With r²SCAN+rVV10, we obtain for CuInI<sub>3</sub>Br (space group P1) a centre of gravity of the occupied I 5p states with respect to the top of the valence band of -2.54 eV, a number of 4p electrons per bromine atom in filled states of 5.4 and a centre of gravity of the occupied Br 4p states with respect to the top of the valence band of -3.15 eV.
With r²SCAN+rVV10, we obtain for Ba2CaGaTe5 (space group Cmc21) a centre of gravity of the occupied Te 5s states with respect to the top of the valence band of -10.24 eV, a number of 5p electrons per tellurium atom in filled states of 4.9 and a centre of gravity of the occupied Te 5p states with respect to the top of the valence band of -1.69 eV.
Calculations on K3GaBi2 (space group Ibam) with r²SCAN+rVV10 yield a centre of gravity of the occupied Bi 6s states with respect to the top of the valence band of -10.05 eV, a number of 6p electrons per bismuth atom in filled states of 4.1 and a centre of gravity of the occupied Bi 6p states with respect to the top of the valence band of -1.14 eV.
With r²SCAN+rVV10, we obtain for BaIn2P2 (space group P21/c) a centre of gravity of the occupied P 3p states with respect to the top of the valence band of -2.24 eV.